{"formula": "amorphous Al2O3 on amorphous InGa3Zn2O8", "case": "O atom (bonded to 2 Ga at 1.84 to 1.93 Å and 1 In at 2.16 Å; 1.5 Å from the defect's centre; 6.6 Å into the amorphous InGa3Zn2O8 from the interface) at an O vacancy (charge +2; 6.5 Å into the amorphous InGa3Zn2O8 from the interface) in a stack", "xc": "HSE06 ΔSCF", "remark": "atoms' shifts narrowly missed their lab check; one small model of the interface; includes a wider rearrangement of the stack; atoms move off their sites", "ΔBE(O 1s) vs. the interior mean of defect-free amorphous InGa₃Zn₂O₈ [eV]": 1.09}
{"formula": "In₂O₃ in the amorphous phase", "case": "O atom (of a hydroxyl; neighbours In at 2.10 Å (which has 6 O), In at 2.27 Å (6 O), In at 2.48 Å (7 O); H at 0.973 Å; 0.97 Å from the defect) at interstitial H (charge +1; as a hydroxyl; nearest metals In at 2.4 Å, In at 2.4 Å, In at 2.5 Å, In at 2.7 Å and In at 3.5 Å)", "xc": "HSE06 ΔSCF on r2SCAN geometries", "remark": "a learned potential made the glass; the structure isn't a minimum in HSE06; without the cell's charged background, about 0.2 eV higher per unit of positive charge", "O 1s binding energy relative to the average for oxygen in the defect-free film [eV]": 1.89}